compound; case; method; remark; C_Q (e²qQ/h) of ¹⁷O [MHz]
a-InGaZnO4 obtained at a quenching rate of 270 K ps⁻¹; O atom (bonded to 1 In, 1 Ga and 1 Zn at 1.80 to 2.10 Å), pristine structure from quench run 8; HSE06 on r²SCAN geometries; "such values missed their lab check; a learned potential made the glass"; 6.27